{"compound": "MgZnBr4", "system": "sheet", "method": "DFT-PBEsol", "electron affinity [eV]": 3.6}
{"compound": "CaMgTi4O8", "space_group": "Amm2", "method": "TPSS", "remark": "doubtful: it includes the strain energy of another functional's geometry", "mixing energy relative to CaTi2O4 and MgTi2O4 in the Cmcm structure [meV/atom]": 10.32}
{"compound": "NiSi (010) surface", "space_group": "Pmmn", "system": "4.9 Å slab", "method": "PW91", "workfunction [eV]": 4.7, "observed": "NiSi (Pnma): work function 4.82 eV"}
{"compound": "Ge5SiN8", "space_group": "Pm", "method": "DFT-PBEsol", "a-axis lattice constant [Å]": 7.973, "b lattice parameter [Å]": 3.054, "cell length c [Å]": 7.988}
{"compound": "Al2SbBi", "space_group": "R3m", "system": "Te replacing Sb (Te(Sb)), on 1 of 7 sublattice sites", "method": "PBEsol+D3(BJ)", "calculated max. energy gap near E_F [eV]": 0.614, "calculated highest occupied to lowest unoccupied eigenvalue gap [eV]": 0.000}
{"compound": "Sb2STe2", "space_group": "P1", "system": "Bi replacing Sb (Bi(Sb)) (site 4 of 6), on 1 of 12 sublattice sites", "method": "PBE+D3(BJ)", "substitution energy E_sub [eV]": -0.2}
{"compound": "Mg3Zn2O5", "space_group": "I4/mmm", "system": "In replacing Zn (In(Zn)), doped with 25% indium", "method": "DFT (LDA)", "remark": "doubtful", "net spin magnetic moment per cell [Bohr magnetons]": 0.001, "max. atomic spin moment m_s [Bohr magnetons]": 0.000}
{"compound": "TaNb2P3", "space_group": "P-6m2", "system": "Mn substituting for Nb, 1 in 8", "method": "DFT-PBEsol", "remark": "doubtful: it includes the strain energy of another functional's geometry", "substitution energy E_sub [eV]": 2.0}